DFT results

At the HSE06 hybrid DFT level, NbTaGe (#69) ([001] axis strained uniaxially by -1%) shows a cell volume per atom of 16.7 Å3/atom. According to DFT (PBEsol), Ge5C3 (#8) (biaxially strained by -1% in the (001) plane) has a cell volume per atom of 14.2 Å3/atom.